compound  space group  case  theory  remark  result
zinc-blende GaAs  F-43m  Si on As's site next to interstitial H, in its lowest form at each charge  hybrid DFT (HSE06)  -  relaxation volume (charge 0) 9.3 Å³; slope of the formation energy with tensile biaxial strain in the (001) plane (charge 0) -48 meV/%; slope of the formation energy with tensile strain under uniaxial stress along [110] (charge 0, minimum over orientations) -34 meV/%; slope of the formation energy with tensile strain under uniaxial stress along [110] (charge 0, maximum over orientations) -13 meV/%
aqueous oxidation of the Si-P bond of SiH2(OH)-PH2 (a cluster model of phosphorus-doped silicon) by H2O2 with NH3  -  3 additional explicit water molecules, 1 M preassociated etchant, stepwise oxidation  LC-ωPBE-D3(BJ)/SMD//B3LYP-D4  this method missed its lab check  Gibbs energy of the reactant complex relative to the separated reactants (25 °C) 15.6 kJ/mol; Gibbs energy of the first transition state relative to the separated reactants (Si-O forms, 25 °C) 55.1 kJ/mol; Gibbs energy of the intermediate relative to the separated reactants (adduct, 25 °C) 26.3 kJ/mol; Gibbs energy of the second transition state relative to the separated reactants (P-O forms, Si-P breaks, O-O breaks and H transfer, 25 °C) 73.5 kJ/mol; Gibbs energy of the product complex relative to the separated reactants (25 °C) -362.6 kJ/mol
cubic In2O3  -  Si at the O position, charge state +4, Si relaxed off-center, resembling an interstitial–vacancy pair  hybrid DFT (HSE06)  -  distance from Si to O (the 4th nearest O among the neighbors of Si and of its starting site) 1.65 Å; stretching force constant between Si and O (the 4th nearest O among the neighbors of Si and of its starting site) 21.0 eV/Å²; distance from Si to In (the 2 nearest In among the neighbors of Si and of its starting site) 2.84 Å; stretching force constant between Si and In (the 2 nearest In among the neighbors of Si and of its starting site) 5.7 eV/Å²; distance from Si to In (the 3rd nearest In among the neighbors of Si and of its starting site) 2.88 Å; stretching force constant between Si and In (the 3rd nearest In among the neighbors of Si and of its starting site) 4.3 eV/Å²
cubic InAl3P4  P-43m, #215  C at the Al position, alloy with an ordered atomic arrangement  DD-RSH-CAM  this method missed its lab check on levels  zero phonon line (hole capture at charge 0) 1.66 eV; relaxation energy (hole capture at charge 0) 0.94 eV; mean phonon energy (hole capture at charge 0) 19 meV; lower bound on the Huang Rhys factor (hole capture at charge 0) 50.6; classical barrier to nonradiative capture (hole capture at charge 0) 0.14 eV; emission peak if radiative (hole capture at charge 0) 0.72 eV
reaction Si2H6* → 2 SiH3* on Si-terminated tetragonal MoSi2(112) precovered with 3.6 (Cp) per nm²  -  simulation cell of 1.65 nm² in the surface plane  RPBE//rev-vdW-DF2  the barrier may be too high, as the path starts above the reactants' lowest state; the layer rearranges into a higher form than its reference, and a lower one may exist; the search may have missed a lower arrangement of the layer  energy of the transition state relative to the gas-phase reactant 2.78 eV
In-Ga-O in the amorphous phase (In:Ga at. ratio 2:1)  -  O atom (neighbours Ga at 1.88 Å (which has 5 O), Ga at 2.04 Å (5 O), In at 2.15 Å (6 O); 2.49 Å from the defect) at an O vacancy (charge 0; the missing O was bonded to 1 In and 2 Ga; nearest metals Ga at 2.0 Å, In at 2.1 Å, Ga at 2.3 Å, In at 2.4 Å and In at 3.2 Å), broadened by 1 eV, energy scale aligned to the experimental peak of ZnO  LAK with a full core hole on r2SCAN geometries  not checked against measurements; a learned potential made the glass  peak cross-section of the O K-edge absorption (1st of 3 peaks) 1.07 Mb; peak cross-section of the O K-edge absorption (2nd of 3 peaks) 0.71 Mb; peak cross-section of the O K-edge absorption (3rd of 3 peaks) 0.83 Mb
hexagonal VN  P-6m2, #187  Os at the N position, rich limits from the elemental reference phases or the onset of spontaneous vacancy formation, neglecting secondary compound phases  RPBE on r2SCAN geometries  not checked against measurements  solution energy (V-rich, Os from bulk Os) 7.94 eV; solution energy (N-rich, Os from bulk Os) 9.89 eV
the reaction Ni(PF3)3* → Ni(PF3)2* + PF3* on Al-terminated Ni2Al3(10-11)  -  -  harmonic transition-state theory on optB88-vdW//rev-vdW-DF2  the same calculation in rev-vdW-DF2 missed its lab check on barriers; an adsorbate has partly split; no saddle was found on the path  log10 of the backward rate constant in s⁻¹ (300 °C, per site at unit coverages) -5.3
theta-Al2O3  C2/m  vacancy of O next to interstitial H, charge 0, spin 1/2, on the O site with 3 Al at a mean 1.79 Å, about Cs symmetry, nucleus: Al with 1 H at 1.72 Å and 5 O at 1.85 to 2.01 Å, 3.37 Å from the atom with the most spin  r2SCAN on HSE06 geometries  this charge is never the stable one  net spin on the atom (in its Voronoi cell) 0.056 electrons
4H-SiC(0001) with one H on each top Si atom  -  recoil ejection of C from the surface, momentum imparted along the outward normal to C lying 2.10 Å below the uppermost atom and held to the surface by 4 C-Si bonds, 0.98 nm² surface cell at 0 K  r2SCAN molecular dynamics  not checked against measurements  outward kinetic energy left to the C once it has escaped (estimated after a recoil of 19.71 eV) 0.53 eV; outward kinetic energy left to the C once it has escaped (estimated after a recoil of 20.62 eV) 1.60 eV; outward kinetic energy left to the C once it has escaped (estimated after a recoil of 23.52 eV) 4.93 eV
the reaction Co(CH3CH(CH2)NC(CH3)NCH(CH3)CH3)* → Co* + CH3CH(CH2)NC(CH3)NCH(CH3)CH3* on Co/Si-terminated CoSi(100) precovered with 15.4 Si per nm²  -  1.56 nm² cell  harmonic transition-state theory on optB88-vdW//rev-vdW-DF2  the same calculation in rev-vdW-DF2 missed its lab check on clean surfaces' barriers; the surface itself rearranges; the layer rearranges into a lower form than its reference; an adsorbed state may be short-lived; the layer is metastable  log10 of the backward rate constant in s⁻¹ (300 °C, per site at unit coverages) -3.2
gaseous IrCp(thf)  -  name: (cyclopentadienyl)(tetrahydrofuran)iridium  G0W0@ωB97X-D3(BJ)//ωB97X-D3(BJ)  not checked against measurements; a ground state's spin is unsure  binding energy of occupied level 19 (counted from the highest, with levels of like energy grouped) 15.6 eV; binding energy of occupied level 20 (counted from the highest, with levels of like energy grouped) 15.7 eV; binding energy of occupied level 21 (counted from the highest, with levels of like energy grouped) 17.0 eV; binding energy of occupied level 22 (counted from the highest, with levels of like energy grouped) 17.4 eV; binding energy of occupied level 23 (counted from the highest, with levels of like energy grouped) 17.8 eV; binding energy of occupied level 24 (counted from the highest, with levels of like energy grouped) 17.8 eV
V_Si near the Si2N2O/Si(001) interface  -  Δz = 5.0 Å into Si from interface 2, site with coordination 4 (all Si)  hybrid DFT (HSE06)  one site in one model; one charge is only metastable; a nearby site is lower; a lower state of another sort isn't counted; its rebonding leaves an atom further out short of a bond; not converged with the cell's size; this method missed its lab check  transition level above valence band of Si (+2/+1) -0.07 eV; transition level below conduction band of Si (+2/+1) 1.19 eV; transition level above valence band of amorphous Si2N2O (+2/+1) 1.73 eV; transition level below conduction band of amorphous Si2N2O (+2/+1) 3.28 eV; transition level above valence band of Si (+1/0) -0.05 eV; transition level below conduction band of Si (+1/0) 1.17 eV
AlP:Mg (F-43m, N_Mg = 7.6×10²⁰ cm⁻³, 3.12% of Al sites)  -  neutral dopants on a regular lattice, r2SCAN cell of the dopant-free crystal, SOC off  TASK on r2SCAN geometries  the same calculation in HSE06 missed its lab check  theoretical change in the band gap on doping (between the host-like band edges) -0.034 eV
clean GaN(10-10) surface  -  reaction Mg(C5H5)2(g) → MgC5H5* + C5H5* (dissociative adsorption; MgC5H5 goes to the N atom and C5H5 to the Ga atom) at two top atoms that face each other across a trough (bare Ga and bare N), 1.32 nm² slab cell  r2SCAN+rVV10  crowded by its periodic images; the saddle covers only a later part of the step  Mg-N distance at the transition state (a bond that the reaction forms) 2.05 Å; C-Ga distance at the transition state (a bond that the reaction forms) 2.23 Å; Mg-C distance at the transition state (a bond that the reaction breaks, shortest of 5) 2.68 Å; Mg-C distance at the transition state (a bond that the reaction breaks, longest of 5) 4.73 Å; lower bound on the transition state's imaginary frequency 112 cm-1
surface reaction Ti(CH3)Cl3_ad → Ti(CH3)Cl2_ad + Cl_ad on Si-precovered, Si-terminated C54-TiSi2(111) (8.8 Si_ad nm⁻²)  -  simulation cell of 1.36 nm² in the surface plane  RPBE//rev-vdW-DF2  -  energy of the transition state relative to the gas-phase reactant 0.95 eV; energy of the transition state less that on the clean surface, both relative to the gas -0.03 eV